Compound, Space group, Method, Result
orthorhombic B₄Ir₅La₂, Fmmm, DFT-r2SCAN, single-crystal elastic constant C44 105 GPa; single-crystal elastic constant C55 122 GPa; single-crystal elastic constant C66 107 GPa
CuScTeO6, P42nm, DFT-r2SCAN, formation energy from the elements -1.7 eV atom⁻¹